Within r2SCAN+rVV10, a surface Co atom (bonded to 9 Co, and to 2 F of the adsorbate; 0.2 Å above the adsorbate-free surface's top heavy atom) beside reacted NF3 (split into N (on Co) and 3 × F (on Co)) on clean Co(0001) (coverage 1.19 per nm²) (remark: other products may be lower) is found to have a shortest bond length Co-Co of 2.48 Å, a longest bond length Co-Co of 2.57 Å and a bond length Co-F (to the adsorbate) of 2.05 Å.